First-principles data

Task: estimate the CCSD(T)//PBE0-D3(BJ) result for the gas-phase reaction P(OEt)3 → PH(OEt)2 + MeCHO (remark: not checked against measurements).
Answer: activation enthalpy at 298 K (one step) 265.7 kJ/mol

Task: estimate the CCSD(T)//ωB97X-D3(BJ) result for the gas-phase reaction between MoO2F2 and SiH4 yielding the addition product Mo(SiH3O)(OH)F2 (remark: not checked against measurements; its basis overbinds saddles with such heavy atoms, so the barrier is probably too low).
Answer: activation enthalpy at 298 K (from separated reactants, singlet path) 160.6 kJ/mol

Task: estimate the r2SCAN+rVV10//PBE0-D3(BJ) result for the gas-phase reaction Sc(N(CH3)2)3 → Sc(CH3NCH2)(N(CH3)2) + HN(CH3)2 (remark: the same calculation in ωB97M-V missed its lab check on main-group barriers; the saddle lies below the separated products).
Answer: activation enthalpy at 298 K (one step) 139.7 kJ/mol

Q: What does PBE0-D3(BJ)//ωB97X-D3(BJ) give for the gas-phase silylation Al(CH3)2Cl + SiH2Cl2 → Al(SiHCl2)(CH3)Cl + CH4 (remark: not checked against measurements)?
A: The activation enthalpy at 298 K (from separated reactants, singlet path) is 114.9 kJ/mol.

Task: estimate the PBE0-D3(BJ) result for the gas-phase reaction SbH2(OMe) → SbH + MeOH (remark: not checked against measurements; the products need a change of spin).
Answer: activation enthalpy at 298 K (one step) 188.0 kJ/mol and activation entropy at 298 K and 1 bar (one step) 4 J/(mol K)

Q: What does r2SCAN-D4//PBE0-D3(BJ) give for the gas-phase reaction Rh(acnac)3 + H2 → RhH(acnac)2 + Hacnac (acnac: 4-methylamino-3-penten-2-onato) (remark: not checked against measurements; oxidative addition wasn't searched)?
A: The activation enthalpy at 298 K (one step, from separated reactants) is 178.0 kJ/mol.

Q: What does CCSD(T)//ωB97X-D3(BJ) give for vapor-phase SiCl2 insertion into a bond of BCl3 producing BCl2SiCl3 (remark: the same calculation in ωB97M-V missed its lab check on activation energies)?
A: The activation enthalpy at 298 K (from separated reactants, singlet path) is 9.2 kJ/mol.

Task: estimate the PW6B95-D3(BJ)//ωB97X-D3(BJ) result for the gas-phase silylation Rh(acac)3 + SiH4 → Rh(SiH3)(acac)2 + Hacac (Hacac: acetylacetone (enol), acac: acetylacetonate) (remark: not checked against measurements; part of the path wasn't followed, so the barrier may be higher).
Answer: activation enthalpy at 298 K (from separated reactants, singlet path) 115.0 kJ/mol

Task: estimate the ωB97M-V//ωB97X-D3(BJ) result for the reaction of SiH3N(CH3)2 with SiH4 to form CH3N(CH3)SiH2SiH3 and H2 in the gas phase (remark: not checked against measurements).
Answer: activation enthalpy at 298 K (from separated reactants, singlet path) 231.8 kJ/mol

Task: estimate the ωB97M-V//ωB97X-D3(BJ) result for the reaction of WOCl4 with SiHCl3 to form WO(SiCl3)Cl3 and HCl in the gas phase (remark: not checked against measurements).
Answer: activation enthalpy at 298 K (from separated reactants, singlet path) 157.9 kJ/mol

Task: estimate the ωB97M-V//PBE0-D3(BJ) result for the gas-phase reaction SiH(NMe2)3 + HF → SiHF(NMe2)2 + HNMe2 (remark: not checked against measurements; the barrier from the reactants' complex may be much higher).
Answer: activation enthalpy at 298 K (one step, from separated reactants) 2.8 kJ/mol, Gibbs energy of activation at 298 K and 1 bar (one step, from separated reactants) 47 kJ/mol, Gibbs energy of activation at 500 K and 1 bar (one step, from separated reactants) 78 kJ/mol and Gibbs energy of activation at 700 K and 1 bar (one step, from separated reactants) 110 kJ/mol

Q: What does ωB97M-V//ωB97X-D3(BJ) give for the gas-phase reaction Zr(N(CH3)2)4 + SiH3NHSiH3 → Zr(N(SiH3)2)(N(CH3)2)3 + HN(CH3)2 (second reactant: a molecular model of an imide bridge; surface modeled: silicon nitride) (remark: not checked against measurements)?
A: The activation enthalpy at 298 K (from separated reactants, singlet path) is -11.8 kJ/mol.

Task: estimate the ωB97M-V//ωB97X-D3(BJ) result for the abstraction WF6(g) + SiH3(g) → WF5(g) + SiH3F(g) (remark: this method missed its lab check on activation energies; strong spin-orbit coupling is left out).
Answer: activation enthalpy at 298 K (from separated reactants, doublet path) 27.8 kJ/mol

Q: What does ωB97M-V//PBE0-D3(BJ) give for the gas-phase reaction Ni(Me-amd)2 → Ni(Me-amd)(CH3) + CH3NCNCH3 (Me-amd: N,N'-dimethylacetamidinate) (remark: this method missed its lab check on main-group barriers; the saddle lies below the separated products; a bond opens before this saddle, over an unknown barrier; the products need a change of spin)?
A: The activation enthalpy at 298 K (one step) is 227.5 kJ/mol.

Q: What does PBE0-D3(BJ) give for the gas-phase reaction WHF4 → WF3 + HF (remark: not checked against measurements; the products need a change of spin)?
A: The activation enthalpy at 298 K (one step) is 192.8 kJ/mol and the activation entropy at 298 K and 1 bar (one step) is 6 J/(mol K).

Q: What does PBE0-D3(BJ) give for the gas-phase reaction SiCl3(NHtBu) → SiCl3(NH2) + Me2C=CH2 (remark: not checked against measurements)?
A: The activation enthalpy at 298 K (one step) is 260.7 kJ/mol and the activation entropy at 298 K and 1 bar (one step) is 14 J/(mol K).

Q: What does r2SCAN-D4//PBE0-D3(BJ) give for the gas-phase reaction MoCl5 + HF → MoFCl4 + HCl (remark: not checked against measurements; the barrier from the reactants' complex may be much higher)?
A: The activation enthalpy at 298 K (one step, from separated reactants) is 5.4 kJ/mol.

Q: What does ωB97M(2)//PBE0-D3(BJ) give for the gas-phase reaction Ni(dmamp)2 + H2 → NiH(dmamp) + Hdmamp (dmamp: 1-dimethylamino-2-methyl-2-propoxo) (remark: not checked against measurements; the saddle lies below the separated products; far from the other functionals; a ground state's spin is unsure; the products need a change of spin; oxidative addition wasn't searched)?
A: The activation enthalpy at 298 K (one step, from separated reactants) is 165.3 kJ/mol.

Q: What does ωB97M-V//PBE0-D3(BJ) give for the gas-phase reaction In(OiPr)3 + H2S → In(OiPr)2(SH) + iPrOH (remark: not checked against measurements; the reactants first form a complex; the barrier from the reactants' complex may be much higher)?
A: The activation enthalpy at 298 K (one step, from separated reactants) is -41.6 kJ/mol, the Gibbs energy of activation at 298 K and 1 bar (one step, from separated reactants) is 4 kJ/mol, the Gibbs energy of activation at 500 K and 1 bar (one step, from separated reactants) is 36 kJ/mol and the Gibbs energy of activation at 700 K and 1 bar (one step, from separated reactants) is 67 kJ/mol.

Task: estimate the PBE0-D3(BJ) result for the gas-phase reaction SiH3(NSi2H6) + NH3 → SiH3(NH2) + disilazane (NSi2H6: disilylamido) (remark: not checked against measurements; the barrier from the reactants' complex may be much higher).
Answer: activation enthalpy at 298 K (one step, from separated reactants) 104.8 kJ/mol and activation entropy at 298 K and 1 bar (one step, from separated reactants) -153 J/(mol K)

Task: estimate the CCSD(T)//PBE0-D3(BJ) result for the gas-phase reaction GaEt3 → GaHEt2 + C2H4 (remark: the same calculation in ωB97M-V missed its lab check).
Answer: activation enthalpy at 298 K (one step) 139.4 kJ/mol

Task: estimate the CCSD(T)//PBE0-D3(BJ) result for the gas-phase reaction B(OtBu)3 + NH3 → B(NH2)(OtBu)2 + tBuOH (remark: not checked against measurements; the barrier from the reactants' complex may be much higher).
Answer: activation enthalpy at 298 K (one step, from separated reactants) 116.3 kJ/mol

Task: estimate the PW6B95-D3(BJ)//ωB97X-D3(BJ) result for the gas-phase reaction HF + Si(OCH3)(OSiH3)3 → CH3OH + SiF(OSiH3)3 (second reactant: a molecular model of a methoxy group; surface modeled: silica) (remark: not checked against measurements).
Answer: activation enthalpy at 298 K (from separated reactants, singlet path) 45.2 kJ/mol

Q: What does CCSD(T)//ωB97M-V give for the gas-phase reaction TiEt4 + HF → TiEt3F + C2H6 (remark: not checked against measurements; the reactants first form a complex; the barrier from the reactants' complex may be much higher)?
A: The activation enthalpy at 298 K (one step, from separated reactants) is -11.2 kJ/mol.